compound  space group  method  result
VSbTe4  C2/m  r2SCAN + SOC  magneto-crystalline anisotropy energy density K_MCA 1.73 MJ/m³; magnetic anisotropy energy (MAE) 1.9 meV per magnetic atom; μ₀M_spin 0.10 T
Mn2CuAu9  P4/mmm  r2SCAN + SOC  magneto-crystalline anisotropy energy density K_MCA 0.49 MJ/m³; magnetic anisotropy energy (MAE) 0.31 meV per magnetic atom
Co4Ir  Imma  r2SCAN + SOC  magneto-crystalline anisotropy energy density K_MCA 5.69 MJ/m³; magnetic anisotropy energy (MAE) 0.52 meV per magnetic atom; magnetic anisotropy field HK 8.5 T; κ (magnetic hardness) 1.60; theoretical maximum energy product 559 kJ/m³; μ₀M_spin 1.68 T
ZnMnTeO6  P-31c  r2SCAN + SOC  magneto-crystalline anisotropy energy density K_MCA 0.18 MJ/m³; magnetic anisotropy energy (MAE) 0.11 meV per magnetic atom